Computed values

| crystal | space group | case | functional | remark | result |
|---|---|---|---|---|---|
| rhombohedral MgLa<sub>2</sub>MnO<sub>6</sub> | R-3, #148 | copper substitutional on magnesium (Cu<sub>Mg</sub>), on 1 of 4 sublattice sites | r²SCAN | - | net spin moment of the cell 13 μB; largest spin moment on one atom 2.599 μB |
| trigonal BeZn<sub>2</sub>Se<sub>2</sub>Te | P3m1, #156 | (11-20) surface, film thickness 9.9 Å | SCAN+rVV10 | doubtful: it includes the strain energy of another functional's geometry | surface energy 0.53 J/m² |
| hexagonal scandium monosulfide | P6<sub>3</sub>/mmc, #194 | (10-10) surface, film thickness 12.3 Å | PET-OMat-S (machine-learned potential) | - | surface energy 0.79 J/m² |
| rhombohedral W<sub>6</sub>Ag | R-3, #148 | - | PET-OMAD-S (machine-learned potential) | - | shear modulus (Hill average) 96.11 GPa; Young's modulus (Hill average) 258.3 GPa; elastic constant C11 416.9 GPa; elastic constant C12 218.4 GPa; elastic constant C13 187.7 GPa; elastic constant C33 462.1 GPa |
| Y4GeBiTe2 | P2/m | - | r2SCAN+SOC | - | density of states within about 0.4 eV of the Fermi level 0.289 states/eV per atom |
| BiSbTe3 | Pmn21 | - | r2SCAN+D4 | doubtful | electron effective mass 0.23 electron masses |
| monoclinic Sc<sub>2</sub>In<sub>3</sub>GaN<sub>6</sub> | C2/m, #12 | (100) surface, film thickness 14.4 Å | r2SCAN+SOC | doubtful: it includes the strain energy of another functional's geometry | surface energy 2.00 J/m² |
| YZr3 | P63/mmc | - | PBEsol | - | formation energy 0.06 eV per atom |
| monoclinic ZnHg<sub>4</sub>Se<sub>2</sub>Te<sub>3</sub> | Cm, #8 | - | r²SCAN | - | energy of mixing from Zn5Se2Te3 and Hg5Se2Te3 in the Imm2 structure 4.670 meV/atom |
| monoclinic K<sub>2</sub>TeBr<sub>4</sub>I<sub>2</sub> | C2/m, #12 | (001) surface, film thickness 12.9 Å | HSE06 | - | electron affinity 3.69 eV |
| Ta3Ti2V2C7 | R-3m | Ge substituting for C (next to 3 Ta and 3 Ti), 14.3% Ge | r²SCAN | - | density of states within about 0.4 eV of the Fermi level 0.413 states/eV per atom |
| orthorhombic Cs<sub>3</sub>Ag<sub>2</sub>Cl<sub>3</sub>Br<sub>2</sub> | Fmmm, #69 | tellurium substitutional on chlorine (Te<sub>Cl</sub>) (next to 6 Cs), on 1 of 9 sublattice sites | PBEsol | doubtful | net spin moment of the cell 0.113 μB; largest spin moment on one atom 0.131 μB |
| MgZn7S7Te | P1 | neutral Zn vacancy (site 6 of 7), 32-atom cell | HSE06 | doubtful: the moment doesn't fit the electron count, so bands are partly filled on this k-mesh | calculated widest gap near the Fermi level 2.097 eV; calculated gap between filled and empty levels 0.000 eV; net spin moment of the cell 1 μB; largest spin moment on one atom 0.313 μB |
| tetragonal Ti<sub>2</sub>TaNi<sub>2</sub>Al<sub>5</sub> | P4/mbm, #127 | neutral aluminum on the titanium site (Al<sub>Ti</sub>), supercell of 40 atoms | HSE06 | - | density of states within about 0.4 eV of the Fermi level 0.443 states/eV per atom |
| monoclinic Y<sub>6</sub>Li<sub>2</sub>Cu<sub>10</sub>Sn<sub>3</sub>Ge<sub>9</sub> | P2, #3 | two solute atoms far from each other | HSE06 | - | density of states within about 0.4 eV of the Fermi level 0.264 states/eV per atom |
| tetragonal Pd<sub>8</sub>Ag | I4/mmm, #139 | (110) surface, film thickness 11.7 Å | PBEsol | - | calculated band gap 0.00 eV |
| delafossite ScCuO<sub>2</sub> | R-3m, #166 | (11-20) surface, film thickness 4.8 Å | PBEsol | - | surface energy 1.21 J/m² |
| monoclinic Ga<sub>7</sub>Al<sub>3</sub> | C2/m, #12 | (100) surface, film thickness 22.2 Å | PBEsol | - | surface energy 0.82 J/m² |
| tetragonal Ca<sub>2</sub>TiGeO<sub>6</sub> | I4/m, #87 | - | r²SCAN | doubtful: the cell and its end members may not have kept one structure | energy of mixing from CaTiO3 and CaGeO3 in the I4/mcm structure -22.79 meV/atom |
| InAl5As6 | P-4m2 | S substituting for As (site 2 of 3), 1 in 12 | HSE06 | - | calculated widest gap near the Fermi level 1.488 eV; calculated gap between filled and empty levels 0.000 eV |
| tetragonal Ag<sub>8</sub>As | I4/mmm, #139 | palladium substitutional on silver (Pd<sub>Ag</sub>) (next to 10 Ag and 2 As), on 1 of 24 sublattice sites | HSE06 | - | substitution energy -0.58 eV |
| rhombohedral Mg<sub>3</sub>Y<sub>4</sub>Bi | R-3m, #166 | - | PET-OMAD-S (machine-learned potential) | - | elastic constant C44 18.07 GPa; Poisson's ratio (Hill average) 0.318; longitudinal speed of sound in a polycrystal 3.777 km/s; transverse speed of sound in a polycrystal 1.950 km/s; elastic Debye temperature 217.9 K |
| monoclinic Pd<sub>7</sub>Sn<sub>7</sub>Pb | Pm, #6 | - | PBEsol | - | density of states within about 0.4 eV of the Fermi level 0.386 states/eV per atom; energy of mixing from Pd7Sn8 and Pd7Pb8 in the P2/m structure 8.263 meV/atom |
| Hf2TiCu3Ga3 | Amm2 | - | HSE06 | - | calculated band gap 0.00 eV |